Simulation summary

[r²SCAN] Sn2Ge2S2TeSe [Pm] (remark: doubtful: it includes the strain energy of another functional's geometry): mixing energy relative to SnGeSSe and SnGeSTe in the Pmn21 structure = 4.070 meV per atom